crystal & symmetry & case & method & remark & calculated direct gap E_g,dir [eV] & experimental value \\
\hline
zinc-blende SiGe & F-43m & - & PBEsol & - & 1.644 & - \\
rock-salt barium monoxide & - & - & HSE06 & - & 3.356 & smallest direct gap = 3.98 eV (NaCl type, single crystal, 2 K, direct gap at X point) \\
rock-salt cadmium sulphide & Fm-3m, #225 & uniaxially strained by +0.5% along [111] & PBE0 & - & 3.177 & unstrained CdS (P63mc): band gap = 2.41 eV \\
strontium nitride & R-3c, #167 & - & HSE06 & - & 1.099 & - \\
RbCdYBr5Cl & P1, #1 & uniaxially strained by +2% along [001] & DD-PBE0 & - & 6.214 & - \\
magnesium tungsten oxide & Cmcm, #63 & - & r2SCAN & - & 5.084 & MgWO4 (wolframite, P2/c): band gap = 4.06 eV (direct, optical absorption) \\
B3NP2 & Imm2, #44 & under uniaxial strain of +3.6% in the [001] direction, other dimensions fixed & evGW@r²SCAN & - & 2.273 & - \\
CdInPS & R3m, #160 & under uniaxial strain of +2.4% in the [0001] direction, other dimensions fixed & HSE06 & - & 1.389 & - \\
CsTiO6Br & P312 & - & HSE06 & - & 2.885 & - \\
MgB2GeO6 & R-3, #148 & under biaxial strain of +3% in the (11-20) plane & LDA & - & 4.253 & - \\
BiN2F5 & Immm, #71 & applied [010]–[100] shear of +1.2% & LDA & - & 2.574 & - \\
ordered Mg0.25Hg0.75Se0.5Te0.5 & P3m1, #156 & under 8 GPa pressure & r²SCANh+SOC & doubtful: the gap is so narrow that the bands may be crossed or inverted & 0.167 & - \\